Simulation summary

rhombohedral copper zinc oxide (CuZnO2) [R3m] by MACE-MPA-0 (machine-learned potential) => elastic stiffness c44 17.52 GPa, Poisson's ratio (Voigt–Reuss–Hill average) 0.409, polycrystalline P-wave velocity 5.216 km s⁻¹, transverse sound velocity v_t of the polycrystalline aggregate 2.044 km s⁻¹, Debye temperature from elastic constants 300.3 K